| Crystal | Space group | System | Theory | Result |
|---|---|---|---|---|
| ScAgSSe | Cm | -1% biaxial strain in the (010) plane | PBE0 | calculated minimum direct band gap 3.105 eV |
| Hf3PbO8 | Immm | - | optB86b-vdW | calculated minimum direct band gap 1.406 eV |
| LiRhF₄ | Cmmm, no. 65 | - | Hartree-Fock+SOC | calculated minimum direct band gap 15.99 eV |
| HfSn₂S₆ | R3̄, no. 148 | 2 GPa | HSE06+D3(BJ) | calculated minimum direct band gap 1.764 eV |
| Cs2Cd2SSe2 | C2/m | - | r2SCAN | calculated minimum direct band gap 1.829 eV |
| CsLiTe | P6̄m2, no. 187 | - | PBEsol+D3(BJ) | calculated minimum direct band gap 2.309 eV |
| AgCuHgGeTe4 | I-4 | - | HSE06 | calculated minimum direct band gap 0.272 eV |
| CsHgInCl₆ | P312, no. 149 | - | HSE06 | calculated minimum direct band gap 4.213 eV |
| Sb₂AsS₂ | C2/m, no. 12 | - | HSE06+D3(BJ) | calculated minimum direct band gap 0.560 eV |
| Sn4GeTe5 | I4 | +1.12% shear strain between [100] and [001] | HSE06 | calculated minimum direct band gap 0.423 eV; E_strain -1.445 meV per atom; σ_shear -0.229 GPa |
| Na₂LaBiTeS₃ | Pm, no. 6 | uniaxial strain ε = -0.5% along [001] | evGW@r2SCAN | calculated minimum direct band gap 3.289 eV |
| Hf₂N₂S | P3̄m1, no. 164 | uniaxial strain ε = +0.75% along [0001] | PBE0 | calculated minimum direct band gap 3.756 eV |